HLE16 run on rhombohedral F3 Li1 Na2 O3 W1 (R3) (remark: doubtful) finished: electron band mass = 6.92 m_e
r2SCAN meta-GGA run on tetragonal Ge3 O8 Sr5 (I4mm) finished: electron band mass = 0.42 m_e
HSE06 hybrid DFT run on Cs3NbO4 (Imm2) finished: electron band mass = 0.54 m_e
r2SCAN meta-GGA run on orthorhombic S2 Se1 Y2 (Immm), with the lattice vectors of Bi2S2Se finished: electron band mass = 0.50 m_e
r2SCAN+rVV10 run on BaRhO6I (P312), at 5 GPa (remark: doubtful) finished: electron band mass = 1.20 m_e
mBJ run on orthorhombic HfGeO4 (hafnium germanate) (Cmmm) finished: electron band mass = 0.43 m_e
HSE06 hybrid DFT run on PbHfSiO5 (C2/c), +1.5% biaxial strain in the (100) plane, other dimensions held finished: electron band mass = 1.35 m_e
GGA-PBEsol run on Ag3PSe4 (Pmn21) finished: electron band mass = 0.14 m_e